Computed values

With DFT (LDA), we obtain for In₂TeSe in P6₃mc, #186 an enthalpy of formation of -0.4 eV/atom.

Calculations on a neutral P vacancy in Ga2Al2N3P in P3m1 (32-atom cell) with DFT-PBEsol yield an average displacement of first-nearest-neighbor atoms away from the defect site of -0.151 Å and a max. displacement of host atoms of 0.335 Å.

Calculations on the (001) facet of MoWSi₄ in I4₁/amd, #141 (3.9 Å slab) with DFT-PBEsol yield a work function of 4.5 eV.

Calculations on Co₆TiGe₆ in P6/mmm, #191 with rSCAN yield an electronic density of states near the Fermi level (within about 0.4 eV) of 0.617 states/eV per atom.

Calculations on a Si-for-P substitution (site 6 of 6) in AlGa₃In₂P₆ in Cm, #8 (8.33% Si doping) with DFT-PBEsol yield an a of 20.57 Å, a b-axis length of 3.919 Å, a c-axis length of 6.542 Å, a mean distance between the dopant and its 4 nearest neighbours of 2.416 Å and a volumetric strain based on volume per atom of 0.655 %.

Calculations on a two-dimensional structure of ZrHfS₄ in C2/m, #12 (1 ML) with PBE0@PBE yield a calculated direct gap Eg,dir of 2.761 eV.

Calculations on a neutral S interstitial in HfSSe in P-6m2 (24-atom cell) with PBE+D3(BJ) yield a max. displacement of host atoms of 0.889 Å.

Calculations on a neutral Pt vacancy in PtTiS₄ in P3̄m1, #164 (supercell size: 24 atoms) with optB86b-vdW yield an electronic density of states near the Fermi level (within about 0.4 eV) of 0.395 states/eV per atom.